Calculated properties

r2SCAN meta-GGA gives Sc6Pd5Ag (Immm) a volume-normalized absorption cross section of a small nanosphere in water (400–700 nm) of 31 μm²/μm³ and a volume-normalized absorption cross section of a small nanosphere in water (700–1350 nm) of 6.7 μm²/μm³.
r2SCAN shifted to the HSE06 gap predicts that CuV2Te2O10 (No. 2) has an E_onset (direct absorption, α = 1/μm) of 3.04 eV, a calculated energy difference ΔE (absorption onset minus band gap) of 0.05 eV, an E_onset (direct absorption, α = 10/μm) of 3.45 eV, a direct contribution to the absorption coefficient at 589 nm of 0.00 per μm and a η_max of an ideal 0.5 μm thick solar cell (direct transitions only) of 3.3 %.